## (V_O + 2H) defect near the Al2O3/In0.5Ga0.5As(001) interface with cation termination of the In0.5Ga0.5As, 0.1 Å into the In0.5Ga0.5As from interface 1, its upper cation-terminated (001) face against Al2O3
HSE06 results
remark: one site in one model; one charge is only metastable; this method missed its lab check
+2/+1 trap level above the In0.5Ga0.5As valence band edge: 0.89 eV